First-principles data

the reaction Ru(tmm)* → Ru* + tmm* on Al/Ru-terminated RuAl(110), tmm: trimethylenemethane by rev-vdW-DF2 (remark: this method puts whole depositions too far uphill) → reaction energy (each species adsorbed separately) 0.38 eV